We ran PBEsol-1/2 on rhombohedral Ba2BiI [#166] and found that its PBEsol-1/2 lowest direct band gap minus fundamental band gap is 0.06 eV.